Calculated properties

Formula, Space group, Theory, Result
ScGaAl, P-6m2, DFT-r2SCAN, unscreened plasma energy of free electrons 4.70 eV; least unscreened plasma energy over polarisations 3.93 eV; lowest plasmon 15.07 eV; sunlight absorbed by an opaque piece 44 %; daylight through a 10 nm film 24 %; width of hyperbolic range 0.00 eV
Cs3InCl4, Cmcm, r²SCAN+rVV10, mean Bader basin volume (Cs) 35.4 Å³; mean Bader basin volume (In) 32.0 Å³; mean Bader basin volume (Cl) 32.7 Å³